Computed values

Sc5Se4 (I4/m)
functional: G₀W₀@r2SCAN
lifetime of electrons at 2 eV by G0W0: 2.27 fs
inelastic mean free path of electrons at 2 eV by G0W0: 0.4 nm
inelastic mean free path of electrons at 5 eV by G0W0: 0.2 nm
lifetime of holes at 2 eV by G0W0: 2.2 fs
inelastic mean free path of holes at 2 eV by G0W0: 0.5 nm

Sc2InS (R-3m, #166)
functional: G₀W₀@r2SCAN
lifetime of electrons at 2 eV by G0W0: 4.9 fs
inelastic mean free path of electrons at 2 eV by G0W0: 1.3 nm
inelastic mean free path of electrons at 5 eV by G0W0: 0.6 nm
lifetime of holes at 2 eV by G0W0: 3.8 fs
inelastic mean free path of holes at 2 eV by G0W0: 1.7 nm

Nb2Ga3 (P4/m, #83), start: r²SCAN
functional: G₀W₀@r2SCAN
lifetime of electrons at 2 eV by G0W0: 5.3 fs
inelastic mean free path of electrons at 2 eV by G0W0: 1.96 nm
lifetime of holes at 2 eV by G0W0: 8.1 fs
inelastic mean free path of holes at 2 eV by G0W0: 1.8 nm
inelastic mean free path of electrons at 5 eV by G0W0: 0.8 nm

Y4Pd3Ga (Pmm2, #25)
functional: G₀W₀@r2SCAN
lifetime of electrons at 2 eV by G0W0: 4.0 fs
inelastic mean free path of electrons at 2 eV by G0W0: 1.2 nm
inelastic mean free path of electrons at 5 eV by G0W0: 0.4 nm
lifetime of holes at 2 eV by G0W0: 4.8 fs
inelastic mean free path of holes at 2 eV by G0W0: 1.2 nm

Ba2Pd (Pnma, #62)
functional: G₀W₀@r2SCAN
lifetime of electrons at 2 eV by G0W0: 2.5 fs
inelastic mean free path of electrons at 2 eV by G0W0: 0.6 nm
inelastic mean free path of electrons at 5 eV by G0W0: 0.3 nm
lifetime of holes at 2 eV by G0W0: 7.0 fs
inelastic mean free path of holes at 2 eV by G0W0: 0.7 nm

TaNb3 (Fm-3m)
functional: G₀W₀@r2SCAN
lifetime of electrons at 2 eV by G0W0: 7.2 fs
inelastic mean free path of electrons at 2 eV by G0W0: 4.7 nm
inelastic mean free path of electrons at 5 eV by G0W0: 0.8 nm
lifetime of holes at 2 eV by G0W0: 3.1 fs
inelastic mean free path of holes at 2 eV by G0W0: 1.3 nm

Ba3MgTl (Cmcm, #63)
functional: G₀W₀@r2SCAN
lifetime of electrons at 2 eV by G0W0: 3.4 fs
inelastic mean free path of electrons at 2 eV by G0W0: 0.8 nm
inelastic mean free path of electrons at 5 eV by G0W0: 0.3 nm
lifetime of holes at 2 eV by G0W0: 1.6 fs
inelastic mean free path of holes at 2 eV by G0W0: 0.6 nm

orthorhombic NiGe (Pnma, #62)
functional: G₀W₀@r2SCAN
lifetime of electrons at 2 eV by G0W0: 9.1 fs
inelastic mean free path of electrons at 2 eV by G0W0: 7.4 nm
inelastic mean free path of electrons at 5 eV by G0W0: 1.7 nm
lifetime of holes at 2 eV by G0W0: 9.4 fs
inelastic mean free path of holes at 2 eV by G0W0: 1.0 nm

Ti3GaC2 (P6_3/mmc, #194)
functional: G₀W₀@r2SCAN
lifetime of electrons at 2 eV by G0W0: 8.5 fs
inelastic mean free path of electrons at 2 eV by G0W0: 2.5 nm
inelastic mean free path of electrons at 5 eV by G0W0: 0.5 nm
lifetime of holes at 2 eV by G0W0: 10.4 fs
inelastic mean free path of holes at 2 eV by G0W0: 3.5 nm

Ti2Ge (P-62m, #189)
functional: G₀W₀@r2SCAN
lifetime of electrons at 2 eV by G0W0: 4.7 fs
inelastic mean free path of electrons at 2 eV by G0W0: 0.7 nm
inelastic mean free path of electrons at 5 eV by G0W0: 0.2 nm
lifetime of holes at 2 eV by G0W0: 5.0 fs
inelastic mean free path of holes at 2 eV by G0W0: 1.2 nm

HfGe2 (P6_222, #180), start: r²SCAN
functional: G₀W₀@r2SCAN
lifetime of electrons at 2 eV by G0W0: 12.6 fs
inelastic mean free path of electrons at 2 eV by G0W0: 7.6 nm
lifetime of holes at 2 eV by G0W0: 6.7 fs
inelastic mean free path of holes at 2 eV by G0W0: 2.9 nm
inelastic mean free path of electrons at 5 eV by G0W0: 1.0 nm

Y5Bi4Te (I4/m, #87)
functional: G₀W₀@r2SCAN
lifetime of electrons at 2 eV by G0W0: 6.8 fs
inelastic mean free path of electrons at 2 eV by G0W0: 2.5 nm
inelastic mean free path of electrons at 5 eV by G0W0: 1.2 nm
lifetime of holes at 2 eV by G0W0: 14.8 fs
inelastic mean free path of holes at 2 eV by G0W0: 5.2 nm

ZrPd7 (P4/mmm), start: r²SCAN
functional: G₀W₀@r2SCAN
lifetime of electrons at 2 eV by G0W0: 11.4 fs
inelastic mean free path of electrons at 2 eV by G0W0: 2.8 nm
lifetime of holes at 2 eV by G0W0: 2.7 fs
inelastic mean free path of holes at 2 eV by G0W0: 0.7 nm
inelastic mean free path of electrons at 5 eV by G0W0: 1.6 nm

Ag2SbTe (P-6m2)
functional: G₀W₀@r2SCAN
lifetime of electrons at 2 eV by G0W0: 5.6 fs
inelastic mean free path of electrons at 2 eV by G0W0: 2.4 nm
inelastic mean free path of electrons at 5 eV by G0W0: 2.3 nm
lifetime of holes at 2 eV by G0W0: 5.5 fs
inelastic mean free path of holes at 2 eV by G0W0: 4.4 nm

Y2TiAl3 (R-3m, #166), start: r²SCAN
functional: G₀W₀@r2SCAN
lifetime of electrons at 2 eV by G0W0: 3.28 fs
inelastic mean free path of electrons at 2 eV by G0W0: 0.9 nm
lifetime of holes at 2 eV by G0W0: 3.0 fs
inelastic mean free path of holes at 2 eV by G0W0: 1.4 nm
inelastic mean free path of electrons at 5 eV by G0W0: 0.4 nm

Ni4Be3Si (R-3m)
functional: G₀W₀@r2SCAN
lifetime of electrons at 2 eV by G0W0: 5.6 fs
inelastic mean free path of electrons at 2 eV by G0W0: 6.3 nm
inelastic mean free path of electrons at 5 eV by G0W0: 2.0 nm
lifetime of holes at 2 eV by G0W0: 4.8 fs
inelastic mean free path of holes at 2 eV by G0W0: 0.8 nm

Fe2Al3Si (Fd-3m, #227)
functional: G₀W₀@r2SCAN
lifetime of electrons at 2 eV by G0W0: 5.1 fs
inelastic mean free path of electrons at 2 eV by G0W0: 1.3 nm
inelastic mean free path of electrons at 5 eV by G0W0: 1.3 nm
lifetime of holes at 2 eV by G0W0: 3.6 fs
inelastic mean free path of holes at 2 eV by G0W0: 0.32 nm

Nb2Co3Ge (P63/mmc)
functional: G₀W₀@r2SCAN
lifetime of electrons at 2 eV by G0W0: 4.3 fs
inelastic mean free path of electrons at 2 eV by G0W0: 1.5 nm
inelastic mean free path of electrons at 5 eV by G0W0: 0.6 nm
lifetime of holes at 2 eV by G0W0: 4.4 fs
inelastic mean free path of holes at 2 eV by G0W0: 0.7 nm

Ta2B (I4/mcm, #140)
functional: G₀W₀@r2SCAN
lifetime of electrons at 2 eV by G0W0: 10.4 fs
inelastic mean free path of electrons at 2 eV by G0W0: 6.7 nm
inelastic mean free path of electrons at 5 eV by G0W0: 1.1 nm
lifetime of holes at 2 eV by G0W0: 9.3 fs
inelastic mean free path of holes at 2 eV by G0W0: 2.5 nm

Ba2In2Bi3 (C2/m, #12)
functional: G₀W₀@r2SCAN
lifetime of electrons at 2 eV by G0W0: 8.6 fs
inelastic mean free path of electrons at 2 eV by G0W0: 2.4 nm
inelastic mean free path of electrons at 5 eV by G0W0: 0.7 nm
lifetime of holes at 2 eV by G0W0: 5.4 fs
inelastic mean free path of holes at 2 eV by G0W0: 1.2 nm

LiRu2Si (Fm-3m, #225)
functional: G₀W₀@r2SCAN
lifetime of electrons at 2 eV by G0W0: 5.1 fs
inelastic mean free path of electrons at 2 eV by G0W0: 3.6 nm
inelastic mean free path of electrons at 5 eV by G0W0: 2.0 nm
lifetime of holes at 2 eV by G0W0: 2.2 fs
inelastic mean free path of holes at 2 eV by G0W0: 0.7 nm

L12 FeNi3, start: r²SCAN
functional: G₀W₀@r2SCAN
lifetime of electrons at 2 eV by G0W0: 4.1 fs
inelastic mean free path of electrons at 2 eV by G0W0: 3.6 nm
lifetime of holes at 2 eV by G0W0: 4.0 fs
inelastic mean free path of holes at 2 eV by G0W0: 0.8 nm
inelastic mean free path of electrons at 5 eV by G0W0: 1.5 nm
ratio of majority to minority electrons' paths at 2 eV by G0W0: 10.5

MoAlSi (P3_212, #153)
functional: G₀W₀@r2SCAN
lifetime of electrons at 2 eV by G0W0: 8.4 fs
inelastic mean free path of electrons at 2 eV by G0W0: 2.02 nm
inelastic mean free path of electrons at 5 eV by G0W0: 1.1 nm
lifetime of holes at 2 eV by G0W0: 5.3 fs
inelastic mean free path of holes at 2 eV by G0W0: 1.0 nm

Ca3RhC4 (C2/m, #12)
functional: G₀W₀@r2SCAN
lifetime of electrons at 2 eV by G0W0: 3.9 fs
inelastic mean free path of electrons at 2 eV by G0W0: 1.5 nm
inelastic mean free path of electrons at 5 eV by G0W0: 0.4 nm
lifetime of holes at 2 eV by G0W0: 7.7 fs
inelastic mean free path of holes at 2 eV by G0W0: 1.2 nm

Mo2OsB2 (Pnnm, #58)
functional: G₀W₀@r2SCAN
lifetime of electrons at 2 eV by G0W0: 6.3 fs
inelastic mean free path of electrons at 2 eV by G0W0: 1.6 nm
inelastic mean free path of electrons at 5 eV by G0W0: 0.7 nm
lifetime of holes at 2 eV by G0W0: 9.4 fs
inelastic mean free path of holes at 2 eV by G0W0: 2.2 nm

PdZnIn (Cmcm, #63)
functional: G₀W₀@r2SCAN
lifetime of electrons at 2 eV by G0W0: 15.4 fs
inelastic mean free path of electrons at 2 eV by G0W0: 16.9 nm
inelastic mean free path of electrons at 5 eV by G0W0: 3.8 nm
lifetime of holes at 2 eV by G0W0: 11.7 fs
inelastic mean free path of holes at 2 eV by G0W0: 5.6 nm

BaLaPb6 (P4/mmm)
functional: G₀W₀@r2SCAN
lifetime of electrons at 2 eV by G0W0: 9.0 fs
inelastic mean free path of electrons at 2 eV by G0W0: 1.5 nm
inelastic mean free path of electrons at 5 eV by G0W0: 0.8 nm
lifetime of holes at 2 eV by G0W0: 5.6 fs
inelastic mean free path of holes at 2 eV by G0W0: 3.05 nm

hexagonal Co2Ge (P6_3/mmc, #194)
functional: G₀W₀@r2SCAN
lifetime of electrons at 2 eV by G0W0: 3.6 fs
inelastic mean free path of electrons at 2 eV by G0W0: 1.8 nm
inelastic mean free path of electrons at 5 eV by G0W0: 1.1 nm
lifetime of holes at 2 eV by G0W0: 2.0 fs
inelastic mean free path of holes at 2 eV by G0W0: 0.2 nm

CaAgSn (Pnma, #62), start: r²SCAN
functional: G₀W₀@r2SCAN
lifetime of electrons at 2 eV by G0W0: 9.0 fs
inelastic mean free path of electrons at 2 eV by G0W0: 3.6 nm
lifetime of holes at 2 eV by G0W0: 3.0 fs
inelastic mean free path of holes at 2 eV by G0W0: 2.0 nm
inelastic mean free path of electrons at 5 eV by G0W0: 0.53 nm

L10 PdPt (P4/mmm, #123)
functional: G₀W₀@r2SCAN
lifetime of electrons at 2 eV by G0W0: 5.7 fs
inelastic mean free path of electrons at 2 eV by G0W0: 7.5 nm
inelastic mean free path of electrons at 5 eV by G0W0: 3.06 nm
lifetime of holes at 2 eV by G0W0: 2.0 fs
inelastic mean free path of holes at 2 eV by G0W0: 1.1 nm

Cu3Sb (Fm-3m, #225)
functional: G₀W₀@r2SCAN
lifetime of electrons at 2 eV by G0W0: 12.4 fs
inelastic mean free path of electrons at 2 eV by G0W0: 13.5 nm
inelastic mean free path of electrons at 5 eV by G0W0: 3.5 nm
lifetime of holes at 2 eV by G0W0: 16.2 fs
inelastic mean free path of holes at 2 eV by G0W0: 10.0 nm

ordered Zr0.25Ti0.75N (Pm-3m, #221)
functional: G₀W₀@r2SCAN
lifetime of electrons at 2 eV by G0W0: 2.4 fs
inelastic mean free path of electrons at 2 eV by G0W0: 0.55 nm
inelastic mean free path of electrons at 5 eV by G0W0: 0.3 nm
lifetime of holes at 2 eV by G0W0: 4.0 fs
inelastic mean free path of holes at 2 eV by G0W0: 3.0 nm